First-principles data

crystal & system & functional & remark & calculated band gap (counting any defect levels) [eV] \\
\hline
wurtzite GaN with 12.5% Sr and 12.5% Zr on the cation sublattice & stress-free, one quasi-random Ga36Sr6Zr6N48 cell & HSE06 hybrid DFT & this method missed its lab check & 2.01 \\
cubic zinc-blende AlN with 33.3% of the cations substituted by Sc & stress-free, one quasi-random Al32Sc16N48 cell & r2SCAN+rVV10 & the same calculation in HSE06 missed its lab check & 3.29 \\
wz-AlN with a cation-site Y concentration of 33.3% & stress-free, one quasi-random Al32Y16N48 cell & HSE06 on r2SCAN+rVV10 geometries & this method missed its lab check & 3.91 \\
tetragonal (P42/nmc) Hf0.5Zr0.5O2 with Fe on 12.5% of the cation sites and compensating vacancies on 3.12% of the O sites & stress-free, one quasi-random Hf14Zr14Fe4O62 cell & r2SCAN+rVV10 & not checked against measurements; the tetragonal cell is distorted, and is tetragonal only on average & 1.71 \\